Calculated properties

monoclinic zirconium dioxide in P2₁/c, No. 14, defect pair of nitrogen on the oxygen site and calcium on the zirconium site, charge +2, spin 1/2, on the O site with 3 Zr at a mean 2.09 Å, about C1 symmetry, nucleus: Zr with 7 O at 2.04 to 2.32 Å, 3.12 Å from the atom with the most spin; r2SCAN on HSE06 geometries (remark: the isotropic part is numerically unsure by about 3 MHz; the isotropic part lacks core polarization; in a test radical the isotropic part was over 25% off the all-electron value); isotropic ⁹¹Zr HFCC -14.6 MHz